[DD-PBE0 on HSE06 geometries] diamond cubic silicon (Fd3̄m), complex formed by an interstitial O atom and an interstitial F atom, charge 0, spin 1/2, about Cs symmetry, nucleus: Si with 4 Si at 2.31 to 2.37 Å and 1 F at 2.49 Å, 2.33 Å from the atom with the most spin (remark: this charge is never the stable one; the isotropic part lacks core polarization): Fermi-contact hyperfine coupling a for silicon-29 = -49.7 MHz, axial component b of the ²⁹Si hyperfine tensor (A∥ = a + 2b) = -2.09 MHz